| Compound | Case | Functional | Remark | F 1s binding energy (referenced to the vacuum level of the adsorbate-free surface, calibrated to one measured line) [eV] |
|---|---|---|---|---|
| hydroxylated ($\bar{1}$11) face of monoclinic-phase HfO$_{2}$ bearing 2.3 terminal and 2.3 bridging OH groups per square nanometer | F atom (bonded to Cl, and to Hf of the surface) of intact adsorbed ClF3, adsorbate coverage of 0.76 per nm² | HSE06 ΔSCF on r²SCAN+rVV10 geometries | its lab check passed, but had no case like this; partly dissociated, with a bond stretched by over 18%; at best metastable, as a reacted form is lower; less sure, as electrons probably drifted into a level that the hole pulls down | 691.06 |